Computed values

## ordered Mg₀.₂₅Zn₀.₇₅O (space group P3m1), +1% (0001) biaxial strain
r²SCAN results
energy relative to the unstrained cell: 1.646 meV/atom
mean in-plane stress, positive in tension: 2.193 GPa